First-principles data

NiIrCo2 (F222) by DFT-LDA (remark: doubtful: it includes the strain energy of another functional's geometry) => formation energy referenced to the I41/amd phases of IrCo and NiCo 58.59 meV atom⁻¹